Calculations on a C<sub>2</sub>NbZr(11-20) slab in R-3m, no. 166 (6.4 Å film) with DFT-r2SCAN yield a vacuum work function of 3.4 eV.
Calculations on an anti-CdI2-type ditantalum carbide(10-10) slab (5.4 Å film) with DFT-PBE yield a vacuum work function of 3.7 eV.
With PBE+D3, we obtain for a C<sub>3</sub>GeSi<sub>3</sub>Sn(11-20) slab in P3m1, no. 156 (6.7 Å film) a vacuum work function of 4.4 eV.
With DFT-PBEsol, we obtain for a SSn<sub>3</sub>Te<sub>2</sub>(10-10) slab in P-3m1, no. 164 (11.2 Å film) a vacuum work function of 4.4 eV.
Calculations on the (100) surface of SrPd2Ge2 in I4/mmm (8.7 Å film) with DFT-PBEsol yield a vacuum work function of 3.9 eV.
Calculations on a freestanding sheet of HfSeTe in P3m1, no. 156 (3 layers) with DFT-r2SCAN (remark: doubtful) yield a vacuum work function of 4.8 eV.
Calculations on Se<sub>Sb</sub><sup>0</sup> (next to 3 Se) in a sheet of BiSb<sub>3</sub>Se<sub>3</sub>Te<sub>3</sub> (20-atom cell) with PBEsol+D3(BJ) (remark: doubtful) yield a vacuum work function of 5.3 eV.
Calculations on a freestanding sheet of CdI2-type iron dibromide (1 layer) with DFT (LDA) yield a vacuum work function of 5.4 eV.
With rev-vdW-DF2, we obtain for a (100) surface slab of AgIn (about 7 Å thick (on the ordered crystal's own axes), with Al for the outermost In) a vacuum work function of 4.5 eV.
Calculations on the (111) face of cesium hexachloroiridate(IV) (Cs2IrCl6) in Fm-3m (5.8 Å film) with DFT-PBE yield a vacuum work function of 5.5 eV.
With DFT-PBE, we obtain for an ordered Ta<sub>0.5</sub>Nb<sub>0.5</sub>Al<sub>3</sub>(010) slab in C2/m, no. 12 (3.9 Å film) a vacuum work function of 4.2 eV.
With revPBE, we obtain for a rutile hafnium(IV) oxide(110) slab (3.5 Å film) a vacuum work function of 5.7 eV. When HfO2 (phase not stated) is measured, the work function is 2.82 eV (apparent (Richardson) work function, above 1500 K, thermionic emission).
Calculations on a (010) film of WRe (about 9 Å thick ({110} on the underlying cubic axes)) with DFT-PBEsol yield a vacuum work function of 5.2 eV.
With DFT (LDA), we obtain for a freestanding sheet of CdI2-type platinum(IV) selenide (3 layers) a vacuum work function of 4.9 eV.
Calculations on the (110) face of thorium digermanide (ThGe<sub>2</sub>) in I4<sub>1</sub>/amd, no. 141 (5.7 Å film) with DFT-r2SCAN yield a vacuum work function of 3.7 eV.
Calculations on a FeRu(110) slab in Pm-3m, no. 221 (6.3 Å film) with DFT-PBE yield a vacuum work function of 4.8 eV.